Calculated properties

Crystal & Space group & System & Functional & Remark & Result \\
\hline
Br1 F2 I3 Rb2 & #25 & - & hybrid DFT (HSE06) & - & E − E(I4mm ordering) -5.306 meV/atom \\
Pt1 Se2 Te2 V1 & #8 & up-up-down magnetic order & DFT (LDA) & - & computed band gap E$_{g}$ 0.00 eV \\
Ca1 Cd2 S3 & #12 & at the lattice parameters of CaMg$_{2}$S$_{3}$ & hybrid DFT (HSE06) & - & computed band gap E$_{g}$ 2.74 eV \\
Fe1 Ir1 Ni1 V1 & #47 & (001)-plane biaxial strain: +1%, cell clamped out of plane & HLE17 & doubtful & magnetic moment per atom 0.31 μ_B/atom \\